DFT results

Formula & Symmetry & Functional & Theoretical band gap [eV] \\
\hline
Mn4Se3S & Pmm2 & HSE06 & 2.1 \\